Formula, System, Functional, Remark, Log10 of the rate constant of crossing the barrier in s⁻¹ (100 °C), Log10 of the rate constant of crossing the barrier in s⁻¹ (200 °C), Log10 of the rate constant of crossing the barrier in s⁻¹ (300 °C), Log10 of the rate constant of crossing the barrier in s⁻¹ (400 °C)
OH-covered a-SiO2 with 4.1 OH nm⁻², "reaction O-H* + O-SnCl3* → (O)2SnCl2* + HCl (later ligand exchange; following O-H* + SnCl4 → O-SnCl3* + HCl; the grafted Sn is bonded to one O and one OH of the surface), surface supercell of 1.45 nm²", transition-state theory on HSE06-D3(BJ)//r2SCAN+rVV10, r2SCAN+rVV10 missed its lab check on barriers; one patch of a glass that a learned potential made, 1.3, 3.6, 5.1, 6.1